Simulation summary

With r2SCAN with semicore states, we obtain for an O atom (bonded to 1 In and 3 Zn at 1.92 to 2.13 Å) in a-InGaZnO₄ (low density, 5.53 g/cc) (defect-free, melt-quenched sample 1) (remark: such values missed their lab check; a learned potential made the glass) an oxygen-17 quadrupolar coupling C_Q of -3.31 MHz.
Calculations on zinc blende AlN doped with 8.33% B on the cation sites (zero stress, one Al₄₄B₄N₄₈ special quasirandom structure (SQS)) with r²SCAN (remark: not checked against measurements) yield a relative energy with respect to the wurtzite phase of 40.8 meV per formula unit.
With ωB97M-V//PBE0-D3(BJ), we obtain for the gas-phase reaction Ta(NtBu)H(NMe2)2 → Ta(NtBu)(NMe2) + HNMe2 (remark: not checked against measurements; the saddle lies below the separated products) an enthalpy of activation at 298 K (one step) of 248.4 kJ mol⁻¹, a Gibbs free energy of activation at 298 K and 1 bar (one step) of 249 kJ mol⁻¹, a Gibbs free energy of activation at 500 K and 1 bar (one step) of 251 kJ mol⁻¹ and a Gibbs free energy of activation at 700 K and 1 bar (one step) of 253 kJ mol⁻¹.
With r²SCAN, we obtain for an O atom (bonded to 1 Ga and 2 Zn; to 1 Ga and 3 Zn without the defect; 3.29 Å from the defect) at interstitial H (charge -1; as H on metal; nearest metals In at 1.8 Å, Ga at 2.4 Å, Zn at 2.6 Å, Zn at 2.7 Å and Ga at 3.3 Å) in amorphous multicomponent oxide with In, Ga and Zn cations in a mole ratio of 1:1:4 (remark: such values missed their lab check; a learned potential made the glass; usually not the lowest form at this charge) an oxygen-17 quadrupolar coupling C_Q of 2.88 MHz and an electric-field-gradient (EFG) asymmetry η of 0.20.
Calculations on tricarbonyl(trimethylenemethane)ruthenium adsorbed on a full inhibitor layer of HCOOH (bound by HCOOH + OH* → CHO2* + H2O; 4.1 per nm²), less one molecule per cell, on amorphous SiO2 with 4.1 OH per nm² (1.45 nm² cell) with r2SCAN+rVV10 (remark: not checked against measurements; one patch of a glass that a learned potential made; the slab has a lower form) yield an energy of molecular adsorption, with negative values meaning bound of -0.60 eV.
With PBEsol + non-self-consistent spin-orbit coupling, we obtain for a free-standing 0.69 nm thick (110) film of Pt (space group #225) (5 ML thick) a DOS at E_F of 1.89 states/(eV atom).
Calculations on the gas-phase dissociative electron attachment e⁻ + FeCp → Fe⁻ + Cp with ωB97M-V//ωB97X-D3(BJ) (remark: not checked against measurements; unsure, as CCSD(T) disagrees; a ground state's spin is unsure) yield a thermodynamic threshold energy at 0 K of 2.23 eV.
With harmonic transition-state theory on rev-vdW-DF2, we obtain for the elementary step Ta(NH)Cl* → TaNCl* + H* on the N-terminated (10-11) surface of ε-phase TaN (remark: this method missed its lab check on barriers) a 200 °C forward rate constant, log10(k/s⁻¹) of 6.2, a 300 °C forward rate constant, log10(k/s⁻¹) of 7.4, a 400 °C forward rate constant, log10(k/s⁻¹) of 8.2 and a log10 of the backward rate constant in site⁻¹ s⁻¹ at 300 °C and unit coverages of 0.6.
With RPBE-D3//r2SCAN+rVV10, we obtain for AlMe2Cl adsorbate on Si(100)-(2×1) with every dimer atom carrying one F (coverage 0.85 per nm², reacted: split into AlCH3FCl (with F from the surface, on F) and CH3 (on Si), 1 Al-C bond opened) (remark: not checked against measurements; counts from the monomer, though the vapour can be largely dimers; other products may be lower) a reactive adsorption energy from the gas (negative if exothermic) of -1.75 eV.
With RPBE, we obtain for interstitial H at the coincidence interface of B20 CoSi(001) with O-terminated α-quartz SiO2(0001) (areal solute density 1/1.54 nm⁻², commensurate 8:7 surface cells, θ = 0°, ε(SiO₂) = 2.9%, 1.8%) (remark: not checked against measurements; an idealized interface, with no sites tried inside the SiO2; the partner has distorted; the host has moments that may be an artifact; the interface was relaxed in a higher electronic state) a segregation energy for the energetically preferred site, interstitial solute in bulk CoSi as reference (negative = stable segregation) of -1.06 eV.
With HSE06-D3(BJ)//r2SCAN+rVV10, we obtain for the reaction Hf(HCOO)2* + F* + HCOOH(g) → Hf(HCOO)3* + HF(g) at a top Hf atom (originally bonded to 6 F) on amorphous HfF₄ (a-HfF₄) (1.39 nm^2 surface supercell) (remark: not checked against measurements; one site of one small amorphous model) an energy of reaction for ligand uptake of -0.15 eV.
With ωB97M-V/SMD//B3LYP-D4, we obtain for the aqueous cleavage of the Si-O bond of Si(OH)3-OAl(OH)2(H2O) (a cluster model of a silicate of Al) by H3PO4 (3 further explicit waters, etchant at 1 mol/L, associative path) (remark: this method missed its lab check; includes the metal's uptake of water; the metal may hold too few waters; forms with a further bridge, which can be much lower, were left out) a ΔG of the reactant complex vs. separated reactants (25 °C) of -10.1 kJ mol⁻¹, a G(TS1) − ΣG(isolated reactants) at 25 °C (Si–O bond formation and 2 H transfers) of 43.4 kJ mol⁻¹, a Gibbs energy change from the separated reactants to the first intermediate (adduct) at 25 °C of 25.4 kJ mol⁻¹, a Gibbs free energy change from the isolated reactants to the second transition state (hydrogen transfer) at 25 °C of 43.4 kJ mol⁻¹, a Gibbs free energy of the second intermediate (adduct) relative to the separated reactants at 25 °C of 34.8 kJ mol⁻¹ and a free-energy change from the separated reactants to the third transition state at 25 °C (breaking of the Si-O bond and transfer of 2 H) of 47.9 kJ mol⁻¹.
With rev-vdW-DF2, we obtain for the reaction Al(CH3CH(CH3)O)(N(CH3)2)2* → Al(CH3CH(CH3)O)(N(CH3)2)* + N(CH3)2* on Al-terminated γ-TiAl(110) (remark: this method puts whole depositions too far uphill) a reaction energy with each species adsorbed separately of 0.14 eV.
With GGA-PBEsol, we obtain for Li and Y co-doped wurtzite ZnO (4.17% and 4.17% of cation sites, respectively) (fully relaxed, single Zn₄₄Li₂Y₂O₄₈ SQS, single domain) (remark: not checked against measurements) an elastic stiffness coefficient c11 (Voigt notation) of 188 GPa, an elastic stiffness coefficient c12 (Voigt notation) of 115 GPa, an elastic stiffness coefficient c13 (Voigt notation) of 104 GPa, an elastic stiffness coefficient c33 (Voigt notation) of 184 GPa and an elastic stiffness coefficient c44 (Voigt notation) of 34 GPa.
Calculations on the gas-phase electron-impact dissociative ionization e + FeF₂(CO) → FeF₂⁺ + CO + 2e with ωB97M-V//ωB97X-D3(BJ) (remark: not checked against measurements) yield a thermodynamic threshold energy at 0 K of 11.38 eV.
With RPBE//rev-vdW-DF2, we obtain for the reaction Mo((CH3)3CN)2(N(CH3)2)2(NH)* → Mo((CH3)3CN)2(N(CH3)2)2* + NH* on Mo/N-terminated β-Mo2N(001) a transition-state energy relative to the adsorbed reactant of 0.48 eV.
Calculations on the gas-phase reaction NbO(NMe2)3 → Nb(O)H(NMe2)2 + MeN=CH2 with transition-state theory on ωB97M-V//PBE0-D3(BJ) (remark: not checked against measurements) yield a log10 of the high-pressure-limit unimolecular rate constant k∞ in s⁻¹ at 200 °C of -8.0, a log10 of the high-pressure-limit unimolecular rate constant k∞ in s⁻¹ at 300 °C of -4.3 and a log10 of the high-pressure-limit unimolecular rate constant k∞ in s⁻¹ at 400 °C of -1.7.
With r²SCAN, we obtain for Ge on Si's site next to a vacancy of N in beta-Si3N4 (space group P63/m) (charge +1, on the N site with 3 Si at 1.73 to 1.74 Å) (remark: the vacancy's electrons may be shared out unevenly) a Bader charge of one N atom 3.3 Å from the defect center of -2.34 e, a N Bader charge (mean of 2 atoms, 3.5 Å from defect centre) of -2.32 e, a Bader charge of one Si atom 3.6 Å from the defect center of 3.11 e, a Bader charge of one Si atom 5.0 Å from the defect center of 3.09 e and a Bader charge of one N atom 5.0 Å from the defect center of -2.36 e.
With PBEsol with a finer k-mesh on r2SCAN+rVV10 geometries, we obtain for a shorted capacitor of wurtzite AlN (0001) between Rh(110) electrodes (8 cation planes thick, fcc Rh strained to fit the film, abrupt single-domain model) (remark: the same calculation in r2SCAN+rVV10 missed its lab check; includes any change in the interface's bonding) a ferroelectric modulation of the electron barrier height (polarisation away from minus towards the electrode) of 0.93 eV.
With RPA@PBEsol//r2SCAN+rVV10, we obtain for CH4 adsorbed on a free monolayer of MoS2 (coverage 0.72 per nm², intact) (remark: not checked against measurements) a ΔE_ads (negative means binding) of -0.09 eV.
Calculations on the Si self-interstitial (Siᵢ) in 4H-SiC (4H polytype, charge +4, C3v symmetry, atom: the defect's Si, with 4 C and 6 Si as neighbours) with RPBE at r2SCAN's lattice yield a highest local vibrational mode (LVM) frequency with only this atom allowed to move of 555 cm-1.
Calculations on the band of the Al-O stretch of OH bonded to two Al (mixed with the motion of the slab's own bonds; 3 modes per cell) at the reacting site after the step O-H* + HfI4 → O-HfI3* + HI on hydroxylated α-Al2O3(0001), with 15.3 bridging OH per nm² (1.4 nm² cell) with r2SCAN+rVV10 (remark: the product may have lower forms; less sure, as it couples to atoms that were held) yield a weight of the assigned motion in the band of 54 %.
With r2SCAN-D4//ωB97X-D3(BJ), we obtain for the gas-phase electron-impact dissociative ionization CF₃CHF + e⁻ → F⁺ + CF₃CH + 2e⁻ (parent molecule: 1,2,2,2-tetrafluoroethyl radical) (remark: not checked against measurements) a thermodynamic threshold energy at 0 K of 22.63 eV.
Calculations on Y₂Al (space group #62) (r²SCAN geometry, b < a < c setting) with r²SCAN yield a Sharvin conductance per unit area through the (001) plane of 0.320 ×10¹⁵ S/m², a Sharvin conductance per unit area through the (100) plane of 0.318 ×10¹⁵ S/m², a Sharvin conductance per unit area through the (010) plane of 0.243 ×10¹⁵ S/m², a Sharvin conductance per unit area through the (110) plane of 0.283 ×10¹⁵ S/m², a Sharvin conductance per unit area through the (101) plane of 0.304 ×10¹⁵ S/m² and a Sharvin conductance per unit area through the (011) plane of 0.275 ×10¹⁵ S/m².
With r2SCAN-D4//PBE0-D3(BJ), we obtain for the gas-phase reaction BMe2(SMe) → BMe2 + SMe (remark: not checked against measurements) a bond strength as the dissociation enthalpy at T = 298 K of 424.0 kJ mol⁻¹.
With HSE, we obtain for a Li atom occupying a Zr lattice site (Li_Zr) in monoclinic ZrO₂ (space group #14) (N↑ − N↓ equivalent to 1 μB at q = -2 and 0 μB at q = -3) (remark: one charge is never the lowest (negative U)) a total mass-weighted distortion ΔQ (-2/-3) of 2.45 amu^½ Å and a maximum ionic displacement between the -2 and -3 charge states of 0.29 Å.
With r²SCAN, we obtain for substitutional N on the O site in amorphous In-Zn-O (In:Zn = 2:1) (charge +1, as N bonded to an O, with O bonded to Zn at 2.08 Å, In at 2.10 Å, and N bonded to In at 2.16 Å, In at 2.19 Å, In at 2.20 Å) (remark: a learned potential made the glass) a r(O–N) of 1.464 Å, a highest harmonic vibrational frequency of the defect atoms (host fixed) of 860 cm-1, an AIM charge q(O) of that atom of -0.85 e and an AIM charge q(N) of that atom of -0.83 e.
With transition-state theory on ωB97M-V//r2SCAN+rVV10, we obtain for the reaction [C2H5O]* + MoO2Cl2 → Cl* + [C2H5O]MoO2Cl at a full inhibitor layer of ethanol (bound by EtOH + OH* → C2H5O* + H2O; 4.1 per nm²), less one molecule per cell, on a-TiO₂ (4.1 OH/nm²) (surface cell area 1.46 nm², p = 10 Pa) (remark: not checked against measurements; in the adsorbed product the ligand only bridges to the surface; one patch of a glass that a learned potential made; with estimated vibrations) a k_B T² d ln k_des/dT for the gaseous product at 400 °C of 1.53 eV and a log10 of the rate coefficient for desorption of the gaseous product in s⁻¹ at 400 °C of 7.6.
Calculations on gaseous InH(NEtMe) (name: (ethylmethylamido)hydridoindium) with CCSD(T)//ωB97X-D3(BJ) (remark: not checked against measurements) yield an IE_v of 7.39 eV, an IE_ad of 6.24 eV, an EA (vertical) of 1.13 eV, an AEA of 1.69 eV and a vertical detachment energy of the anion of 1.98 eV.
With HSE, we obtain for the (031) TB in monoclinic HfO₂ (remark: not checked against measurements; the cut leaves faces that lie above the crystal's plain ones) a work of separation of 2.29 J m⁻².
With r2SCAN+rVV10, we obtain for one Rh atom on free-standing pristine monolayer h-BN, at 2% biaxial tension (where it lands, in a periodic sheet of 72 atoms) a HOMO energy referenced to vacuum at the atom-bearing face of -4.25 eV and a LUMO level, with the atom-side vacuum level as zero of -3.10 eV.
With LAK on r2SCAN geometries, we obtain for an O atom (bonded to 2 In and 2 Ga; 2.98 Å from the defect) at an O vacancy (charge 0; the missing O was bonded to 2 In and 2 Ga; nearest metals Ga at 1.5 Å, Ga at 1.7 Å, In at 2.3 Å, In at 2.4 Å and Ga at 3.4 Å) in amorphous multicomponent oxide with In, Ga and Zn cations in a mole ratio of 4:1:1 (remark: such values missed their lab check; a learned potential made the glass; the structure isn't a minimum in HSE06) an oxygen-17 quadrupolar coupling C_Q of -2.08 MHz.